r2SCAN gives the (110) face of pyrochlore yttrium dititanate (space group Fd-3m) (a half layer of YTi termination above 2 O, from the bulk band edges) an E_vac − E_VBM of 6.31 eV.

r2SCAN predicts that the (110) face of diopside (calcium magnesium disilicate) (O termination above Mg, from the bulk band edges) has an E_vac − E_VBM of 7.74 eV.

HSE06 gives the (100) face of NiO12P4Zn (space group C2/c) (O (out of PO) termination above a half layer of Ni, O, P (out of PO) and O, from the bulk band edges) an E_vac − E_VBM of 9.74 eV.

r2SCAN gives the (110) face of CuGaSSe (space group I212121) (CuGaSe2 termination above CuGaS2, from the bulk band edges) an E_vac − E_VBM of 5.17 eV.

HSE06 gives the (110) face of disodium disilicate (space group P21/c) (O termination above Na2O3, from the bulk band edges) an E_vac − E_VBM of 8.03 eV.

HSE06 gives the (0001) surface of rhombohedral BaBiO3 (space group R-3) (ending in half a plane of Bi over BaO3, from the bulk band edges) an E_vac − E_VBM of 3.68 eV.

HSE06 predicts that the (111) face of B-diniobium pentoxide (O termination above O and O, from the bulk band edges) has an E_vac − E_VBM of 8.29 eV. Experimentally, Nb2O5 (phase not stated) has an ionisation energy of 7.79 eV.

HSE06 predicts that the (010) surface of Cd3O2S (space group Cc) (ending in CdO over S, from the bulk band edges) has an E_vac − E_VBM of 6.65 eV.

HSE06 predicts that the (10-1) face of diindium pentatelluride (space group C2/m) (a half layer of Te termination above Te and Te, from the bulk band edges) has an E_vac − E_VBM of 5.19 eV.

r2SCAN gives the (10-14) face of α-NaFeO2-type HfN2Sr (N termination above SrHf, from the bulk band edges) an E_vac − E_VBM of 2.92 eV.

HSE06 gives the (10-10) surface of SrCa8Sb6 (space group R-3) (ending in SrCa8Sb6 over SrCa8Sb6, from the bulk band edges) an E_vac − E_VBM of 3.99 eV.

r2SCAN gives the (010) face of Cu3OPSe3 (space group Cm) (Cu termination above Se, from the bulk band edges) an E_vac − E_VBM of 5.27 eV.